Computed values

Task: estimate the a mean-field microkinetic model on RPBE//rev-vdW-DF2 (worse than guessing on published processes) result for thermal ALD of CoSi2 on Si-terminated CoSi2(111) from Co(EtCp)2, then SiHCl3, then H2 (doses: 10 Pa for 2 s then 100 Pa for 10 s then 100 Pa for 10 s, with 5 s purges) (remark: this model missed its lab check; growth from the precursor alone may be false; the model has no sink for the precursor's carbon, so any that stays limits growth; some by-products' volatility is assumed; no growth of CoSi2; that may be false, as this functional puts deposition too far uphill).
Answer: net growth per cycle (GPC) of Co at 400 °C 0.00 atoms/nm² and net growth per cycle (GPC) of Si at 400 °C 0.00 atoms/nm²

Q: What does a mean-field microkinetic model on r2SCAN+rVV10//rev-vdW-DF2 (worse than guessing on published processes) give for CoH(PF₃)₄/SiH₄/H₂ thermal ALD of CoSi (dosed in that order) on Co/Si-terminated CoSi(100) (doses: 10 Pa for 2 s then 100 Pa for 10 s then 100 Pa for 10 s, with 5 s purges) (remark: this model missed its lab check; growth from the precursor alone may be false; some by-products' volatility is assumed; the slab's lower magnetic state isn't used; no growth of CoSi, with solid SiP favoured; that may be false, as this functional puts deposition too far uphill)?
A: The net growth per cycle (GPC) of Co at 400 °C is 0.0088 atoms/nm² and the net growth per cycle (GPC) of Si at 400 °C is 0.018 atoms/nm².